Computed values

- Ir(EtCp)(chd) adsorbed on Ir(100), chd: 1,3-cyclohexadiene: rev-vdW-DF2 (remark: this method missed its lab check; an adsorbed state has a lower form, perhaps behind a barrier) adsorption energy (negative if bound) -1.62 eV, formation energy (against Ir(s), CH4(g) and H2(g)) 12.57 eV
- SiH2I2 on the OH/H-terminated Si0.5Ge0.5(100) surface (OH on each dimer's Si, H on its Ge, on alternate sides of the row), associative (non-dissociative) adsorption at 0.82 nm⁻²: rev-vdW-DF2//r2SCAN+rVV10 (remark: not checked against measurements; one random arrangement of the alloy; at best metastable, as a reacted form is lower in r2SCAN+rVV10) adsorption energy (negative if bound) -0.52 eV
- adsorbed SiH3N(CH3)2 on the silicon-terminated (110) surface of Mo3Si already bearing 3.0 CO per square nanometer, supercell area of 1.35 nm²: optB88-vdW//rev-vdW-DF2 (remark: the same calculation in rev-vdW-DF2 missed its lab check on clean surfaces) adsorption energy (negative if bound) -2.15 eV, change in adsorption energy from the clean surface (positive if weaker) -0.05 eV
- MoO2Cl2 adsorbed on AlN(10-10), with one F on each top Al and one H on each top N, coverage 1.08 per nm², intact: ωB97M-V//r2SCAN+rVV10 (remark: not checked against measurements) adsorption energy (negative if bound) -0.97 eV
- SiH3(NMe2) adsorbed on α-cristobalite SiO2(101) with 4.9 Si-H per nm², associative (non-dissociative) adsorption at 0.61 nm⁻²: rev-vdW-DF2//r2SCAN+rVV10 (remark: not checked against measurements) adsorption energy (negative if bound) -0.32 eV
- AlEt3 adsorbed on fluorinated β-Ga2O3(010), with 2.9 terminal F and 8.7 bridging F per nm², associative (non-dissociative) adsorption at 0.73 nm⁻²: rev-vdW-DF2//r2SCAN+rVV10 (remark: not checked against measurements; partly dissociated, with a bond stretched by over 18%; counts from the monomer, though the vapour can be largely dimers; the surface is metastable, as it has a lower form; at best metastable, as a reacted form is lower in r2SCAN+rVV10; a bond of the surface opens) adsorption energy (negative if bound) -2.69 eV
- HCHO adsorbed on Mo(110) already carrying 12.5 CO adsorbates per square nanometre, supercell area of 1.12 nm²: RPBE//rev-vdW-DF2 (remark: the same calculation in rev-vdW-DF2 missed its lab check on clean surfaces) adsorption energy (negative if bound) 0.71 eV, change in adsorption energy from the clean surface (positive if weaker) 2.27 eV
- EtSH adsorbed on fluorinated bixbyite Y2O3(111), with 9.3 F per nm², associative (non-dissociative) adsorption at 0.52 nm⁻²: rev-vdW-DF2//r2SCAN+rVV10 (remark: not checked against measurements; one of several forms of this termination) adsorption energy (negative if bound) -0.64 eV
- TMGa on the bare IrO2(110) surface, associative (non-dissociative) adsorption at 0.83 nm⁻²: vdW-DF2 (remark: the same calculation in r2SCAN+rVV10 missed its lab check; distant slab atoms move, so it may depend on the cell's size; the thin slab distorts; at best metastable, as a reacted form is lower in r2SCAN+rVV10) adsorption energy (negative if bound) -1.30 eV
- SiH4 adsorbed on Ru/Si-terminated CsCl-type RuSi(110) precovered with 14.4 F per nm², supercell area of 0.97 nm²: r2SCAN+rVV10//rev-vdW-DF2 (remark: the same calculation in rev-vdW-DF2 missed its lab check on clean surfaces; the surface itself rearranges; an adsorbed state may be short-lived; only a state on top of the layer, and a chemisorbed one may have been missed; it may split as it lands; the layer has a lower arrangement that the search missed; may include a further rebuilding of the surface; the layer is metastable) adsorption energy (negative if bound) -0.18 eV
- CH3CH(CH3)OH on Ru(0001) in the presence of preadsorbed acac (2.5 ligands/nm²), 1.59 nm² cell, acac: acetylacetonate: r2SCAN+rVV10//rev-vdW-DF2 (remark: the same calculation in rev-vdW-DF2 missed its lab check on clean surfaces) adsorption energy (negative if bound) -0.88 eV
- TMGa on the bare NiO(100) surface, associative (non-dissociative) adsorption at 0.73 nm⁻²: HSE06-D3//r2SCAN+rVV10 (remark: not checked against measurements; no Hubbard U) adsorption energy (negative if bound) -1.56 eV
- OH adsorbed on GaN(10-10), with one OH on each top Ga and one H on each top N, associative (non-dissociative) adsorption at 1.01 nm⁻²: HSE06-D3//r2SCAN+rVV10 (remark: not checked against measurements; at best metastable, as a reacted form is lower in r2SCAN+rVV10) adsorption energy (negative if bound) -0.47 eV
- CH3 adsorbed on Si-terminated CoSi2(111) precovered with 3.4 (EtCp) per nm², 1.49 nm² cell: RPBE//rev-vdW-DF2 (remark: the same calculation in rev-vdW-DF2 missed its lab check on clean surfaces; the layer has a lower arrangement that the search missed) adsorption energy (negative if bound) -1.65 eV
- NiI2 adsorbed on Al-terminated Ni2Al3(10-11): RPBE//rev-vdW-DF2 (remark: the same calculation in rev-vdW-DF2 missed its lab check) adsorption energy (negative if bound) -4.52 eV, formation energy (against Ni(s), HI(g) and H2(g)) -4.12 eV
- H2* on Si-terminated tetragonal MoSi2(112) with Cl* preadsorbed at 8.1 nm⁻², supercell area of 1.24 nm²: optB88-vdW//rev-vdW-DF2 (remark: the same calculation in rev-vdW-DF2 missed its lab check on clean surfaces; the surface itself rearranges; the layer rearranges into a lower form than its reference; may include a further rebuilding of the surface) adsorption energy (negative if bound) -0.09 eV, change in adsorption energy from the clean surface (positive if weaker) -0.01 eV
- CoCp(CO)2 adsorbed on a free monolayer of WS2, associative (non-dissociative) adsorption at 0.72 nm⁻²: HSE06-D3//r2SCAN+rVV10 (remark: not checked against measurements) adsorption energy (negative if bound) -0.75 eV
- CoCp2 adsorbed on fluorinated anatase TiO2(101), with 5.2 terminal F and 5.2 bridging F per nm², associative (non-dissociative) adsorption at 0.86 nm⁻²: r2SCAN+rVV10 (remark: not checked against measurements; a self-trapped state could be lower; the gap nearly closes, so it's sensitive to the cell and method) adsorption energy (negative if bound) -2.56 eV
- SiH2(NHtBu)2 adsorbed on bare β-Si3N4(0001), associative (non-dissociative) adsorption at 0.67 nm⁻²: ωB97M-V//r2SCAN+rVV10 (remark: not checked against measurements; partly dissociated, with a bond stretched by over 18%; the surface is metastable, as it has a lower form; at best metastable, as a reacted form is lower in r2SCAN+rVV10) adsorption energy (negative if bound) -5.87 eV
- Ti(N(CH3)2)2Cl2 adsorbed on Si-terminated C54-TiSi2(111) precovered with 17.6 Ti per nm², supercell area of 1.36 nm²: optB88-vdW//rev-vdW-DF2 (remark: the same calculation in rev-vdW-DF2 missed its lab check on clean surfaces; the program warned about an electronic state; an adsorbed state may be short-lived; it may split as it lands) adsorption energy (negative if bound) -4.69 eV, change in adsorption energy from the clean surface (positive if weaker) -2.87 eV
- SiH2Cl2* on Co/Si-terminated CoSi(100) bearing 1.3 pre-adsorbed N,N′-diisopropylacetamidinate (iPr-amd) ligands per nm², 1.56 nm² cell, iPr-amd: N,N'-diisopropylacetamidinate: r2SCAN+rVV10//rev-vdW-DF2 (remark: the same calculation in rev-vdW-DF2 missed its lab check on clean surfaces; it may split as it lands; the slab's lower magnetic state isn't used) adsorption energy (negative if bound) -2.03 eV
- N2 adsorbate on a clean InP(110) substrate, associative (non-dissociative) adsorption at 0.68 nm⁻²: r2SCAN+rVV10 (remark: this method missed its lab check) adsorption energy (negative if bound) -0.21 eV
- AlH(CH3)2 on the (101) face of Al/Cu-terminated θ-CuAl2: optB88-vdW//rev-vdW-DF2 (remark: the same calculation in rev-vdW-DF2 missed its lab check) adsorption energy (negative if bound) -1.39 eV, formation energy (against Al(s), CH4(g) and H2(g)) 0.22 eV
- hexafluoroacetylacetone (enol) adsorbed on bare monoclinic HfO2(001), coverage 0.95 per nm², intact: ωB97M-V//r2SCAN+rVV10 (remark: not checked against measurements; the surface is metastable, as it has a lower form; at best metastable, as a reacted form is lower in r2SCAN+rVV10; a bond of the surface opens) adsorption energy (negative if bound) -3.69 eV
- AlCpI2 adsorbed on Al-terminated D023-ZrAl3(110): rev-vdW-DF2 (remark: this method missed its lab check; some starts fell apart, so it may be short-lived) adsorption energy (negative if bound) -2.48 eV, formation energy (against Al(s), CH4(g), HI(g) and H2(g)) 1.40 eV
- CH3NC(CH3)NCH2 adsorbed on Al-terminated NiAl(100): RPBE//rev-vdW-DF2 (remark: the same calculation in rev-vdW-DF2 missed its lab check) adsorption energy (negative if bound) -3.00 eV, formation energy (against CH4(g), NH3(g) and H2(g)) 3.78 eV
- CF3 adsorbed on bare monoclinic ZrO2(-111), coverage 0.75 per nm², intact: rev-vdW-DF2//r2SCAN+rVV10 (remark: not checked against measurements; at best metastable, as a reacted form is lower in r2SCAN+rVV10) adsorption energy (negative if bound) -1.43 eV
- Al(C2H5)2I adsorbed on the Al/Cu-terminated (001) surface of η2-CuAl, indexed with b < c < a: RPBE//rev-vdW-DF2 (remark: the same calculation in rev-vdW-DF2 missed its lab check) adsorption energy (negative if bound) -0.69 eV, formation energy (against Al(s), CH4(g), HI(g) and H2(g)) 1.54 eV
- amorphous Ta2O5 bearing 4.7 OH per nm², with adsorbed PH3, associative (non-dissociative) adsorption at 0.79 nm⁻²: HSE06-D3//r2SCAN+rVV10 (remark: not checked against measurements; one small patch, and a learned potential made the glass; the surface is metastable, as it has a lower form) adsorption energy (negative if bound) -0.70 eV
- SiHCl3 adsorbate on a clean bixbyite In2O3(111) slab, associative (non-dissociative) adsorption at 0.56 nm⁻²: ωB97M-V//r2SCAN+rVV10 (remark: not checked against measurements; at best metastable, as a reacted form is lower in r2SCAN+rVV10) adsorption energy (negative if bound) -1.45 eV
- adsorbed atomic I on Si-terminated NiSi2(111) precovered with CH2CHCH2 at 5.2 × 10¹⁴ cm⁻², supercell area of 1.15 nm²: optB88-vdW//rev-vdW-DF2 (remark: the same calculation in rev-vdW-DF2 missed its lab check on clean surfaces; the surface itself rearranges; the layer has a lower arrangement that the search missed; the search may have missed a lower arrangement of the layer) adsorption energy (negative if bound) -2.10 eV, change in adsorption energy from the clean surface (positive if weaker) 0.43 eV
- CH3 adsorbed on Al-terminated RuAl(100) precovered with 14.9 F per nm², 1.07 nm² cell: r2SCAN+rVV10//rev-vdW-DF2 (remark: the same calculation in rev-vdW-DF2 missed its lab check on clean surfaces; the surface itself rearranges) adsorption energy (negative if bound) -0.72 eV, change in adsorption energy from the clean surface (positive if weaker) 1.40 eV